DFT results

LDA run on Bi₆Sn₃Sb₂As [C2/m, monoclinic] (remark: doubtful: it includes the strain energy of another functional's geometry) finished: mixing energy relative to SnBi₂Sb and SnBi₂As in the R3̄m structure = 3.976 meV per atom